First-principles data

C5H3N2S2 (space group P21) by DFT-HSE06 -> sizes of the largest moments within atomic spheres (N) 0.28 μB
monoclinic Na4NiRuO6 (space group C2, no. 5) by DFT-HSE06 -> sizes of the largest moments within atomic spheres (Ru) 1.62 μB, sizes of the largest moments within atomic spheres (Ni) 1.04 μB, sizes of the largest moments within atomic spheres (O) 0.23 μB
cubic AgInCr4S8 (space group F-43m, no. 216) by DFT-r2SCAN -> Curie temperature 90 K, mean field temperature 252 K, Curie Weiss temperature 252 K, magnon bandwidth 68 meV, spin wave stiffness 26 meV Å², exchange stiffness 0.47 pJ/m
orthorhombic La3YAl2 (space group Pmc2_1, no. 26) by DFT-r2SCAN -> colour CIELAB (L*) 82, colour CIELAB (a*) 1, colour CIELAB (b*) 0.00, colour CIELAB (C*) 1
rhombohedral Sr3TbRhO6 (space group R-3c, no. 167) by DFT-r2SCAN -> electron effective mass 4.80 electron masses
monoclinic Ta6Mo3Fe (space group P2_1/m, no. 11) by DFT-r2SCAN -> mean Bader charge (Ta) 0.41 e, mean Bader charge (Mo) -0.58 e, mean Bader charge (Fe) -0.73 e
orthorhombic Zr2IrPd (space group Amm2, no. 38) by DFT-r2SCAN -> resistivity times mean free path along worst axis 16.4 ×10⁻¹⁶ Ω m²
monoclinic Na2AcPuO6 (space group P2_1/c, no. 14) by r²SCAN shifted to the HSE06 gap -> refractive index at 589 nm (at 20° from c) 2.20, refractive index at 589 nm (at 54° from a) 2.21, refractive index at 589 nm (along b) 2.22
monoclinic Sr3Ag2Bi4 (space group C2/m, no. 12) by r²SCAN+rVV10 -> volume 31.1 Å³ per atom
hexagonal Hf4SnPN2 (space group P-6m2, no. 187) by DFT-r2SCAN -> states at Fermi level with spin-orbit coupling 0.26 per eV per atom
La3Cu2Ge3 (space group Cmcm) by DFT-r2SCAN -> interband ε2 (0.5 eV) 34, interband ε2 (0.75 eV) 24, interband ε2 (1 eV) 18, interband ε2 (1.25 eV) 19, interband ε2 (1.5 eV) 20, interband ε2 (2 eV) 18
orthorhombic Rh2Ga (space group Pnma, no. 62) by DFT-r2SCAN -> volume 13.7 Å³ per atom